DFT results

Q: What does SevenNet-l3i5 (machine-learned potential) give for a Si_Al center in AlTiLa3S7 (P6_3, hexagonal) (1 out of 4)?
A: The energy of substitution is 1.65 eV.

Q: What does r²SCAN give for a (100) film of CaFeNiAs2 (about 8 Å thick, with P for the outermost As)?
A: The theoretical VBM–CBM gap is 0.00 eV.

Q: What does DFT-LDA give for SnPbS2 (P2_1/c, monoclinic)?
A: The theoretical VBM–CBM gap is 0.90 eV.
As measured, SnPbS2 (Pnma) has an optical gap of 1.05 eV.

Task: estimate the HSE03 result for a (100)-oriented surface of Sn4Ni (P4/nbm, tetragonal) (9.4 Å thick film).
Answer: theoretical VBM–CBM gap 0.00 eV

Task: estimate the HSE result for Ga6PdPtBa2 (R-3m, rhombohedral).
Answer: electronic density of states near the Fermi level (within about 0.4 eV) 0.211 states/eV per atom

Task: estimate the MS0 result for a (100)-oriented surface of SnPtS (Pca2_1, orthorhombic) (6.1 Å thick film) (remark: doubtful: it includes the strain energy of another functional's geometry).
Answer: surface energy per unit area 0.62 J m⁻²

Task: estimate the PET-MAD-S 1.6 (machine-learned potential) result for ordered Mg0.5Cd0.5Te (C2/m, monoclinic).
Answer: V/N 27.4 Å3/atom

Q: What does DD-RSH-CAM give for a Va_V⁰ center in WV2HfO10 (P4, tetragonal) (28 atoms/cell)?
A: The theoretical widest DOS gap near the Fermi level E_F is 2.575 eV, the theoretical electronic gap between occupied and empty levels is 0.160 eV, the net spin magnetic moment per cell is 1 μB and the maximum site-projected spin moment is 0.235 μB.

Q: What does GGA-PBEsol give for Zn substituting for Cu in Hf4CuP (P4/mcc) (1 in 4)?
A: The electronic density of states near the Fermi level (within about 0.4 eV) is 0.802 states/eV per atom.

Task: estimate the GGA-PBEsol result for the (100) surface of Ca2CuF8 (C2/m) (4.4 Å film).
Answer: net spin moment 0.09 μB/atom

Task: estimate the DFT-LDA result for Fe3MnSe4 (P-42m, tetragonal).
Answer: electronic density of states near the Fermi level (within about 0.4 eV) 0.998 states/eV per atom, spin polarization near the Fermi level -27.06 % and maximum site-projected spin moment 2.279 μB

Task: estimate the r²SCAN result for Fe2RuScC (P4/mmm, tetragonal) (remark: doubtful).
Answer: electronic density of states near the Fermi level (within about 0.4 eV) 0.657 states/eV per atom

Q: What does MACE-MPA-0 (machine-learned potential) give for a (101)-oriented surface of Mn4WNb5 (P4/mmm, tetragonal) (12.0 Å thick film)?
A: The surface energy per unit area is 2.57 J m⁻².

Q: What does HSE give for an Au_Ga center in cubic spinel Ga2ZnO4 (doped with 12.5% gold)?
A: The theoretical electronic gap between occupied and empty levels is 1.554 eV, the net spin magnetic moment per cell is 2 μB and the maximum site-projected spin moment is 0.905 μB.

Task: estimate the HSEsol result for a vanadium substitutional on titanium in δ′-Ti2N (doped with 5% vanadium).
Answer: electronic density of states near the Fermi level (within about 0.4 eV) 0.312 states/eV per atom

Task: estimate the HSE result for a P_As⁰ center (site 3 of 4) in In7PAs4Sb2 (P1, triclinic) (28-atom supercell, elemental reference states) (remark: doubtful: it includes the strain energy of another functional's geometry).
Answer: ΔE_f 0.13 eV